Q: What does DD-PBE0 on HSE06 geometries give for the Mn_Sn defect in rutile SnO2 (P4_2/mnm) (+1 charge state, total spin 2, close to C2v)?
A: The net spin magnetization summed over all Mn sites is 2.95 electrons, the net spin magnetization summed over all O sites is 1.04 electrons and the net spin magnetization summed over all Sn sites is 0.01 electrons.